According to r2SCAN, CsInH4 (Pnma) has a volume of 21.4 Å³/atom.
According to r2SCAN, hexagonal Mo6N7 (P63mc) has a shear modulus of 214 GPa and a Young's modulus of 536 GPa.
According to r2SCAN, trigonal ZrSi2N4 (P-3m1) has a computed band gap of 1.33 eV.
According to r2SCAN, a neutral N monovacancy in hexagonal Zr2AlScN2 (P63/mmc) has a change of the net moment by a vacancy of 0.00 μB.
According to r2SCAN, Ca3Mg4Si4 (Immm) has a net magnetic moment of 0.00 μB/atom.
At the r2SCAN+rVV10 level, a (01-3)-oriented triclinic Sn2HfY2Pb6Te13 surface (P-1) shows a surface energy of 0.38 J/m2.
According to the study of a defect (r2SCAN+rVV10, along one configuration coordinate), a S substitutional on Cl in monoclinic Si2AsPCl2 (P21) (remark: relaxed again to a c axis 10% shorter than its try's) has a width of the defect's emission band at half its height, at 300 K of 0.31 eV and a defect's Huang-Rhys factor of 5.4.
According to HSE06, Mg7Sn8GeF48 (R-3) has a computed band gap with spin-orbit coupling of 4.64 eV.
According to PBEsol, a (111)-oriented cubic AlCuMgLi surface (F-43m) has a surface energy of 1.05 J/m2.
According to r2SCAN, the O interstitial in rhombohedral Os5Ti3Ge2 (R-3m) has a binding energy of one added O atom of 0.34 eV, a volume that one added O atom takes up of 10.1 Å³ and a change of the cell's net moment with one O atom added of 0.00 μB.
At the r2SCAN level, monoclinic AlCaLi2NaSiN4 (Pc) shows a shear modulus of 83 GPa and a Young's modulus of 199 GPa.
According to the study of adsorption in HSE06+D4 (starting from r2SCAN's structures), a (100)-oriented orthorhombic Mo2Hf2SiO12 surface (Pbcn) (slab: large) has an adsorption energy of OH by HSE06+D4 of 1.89 eV.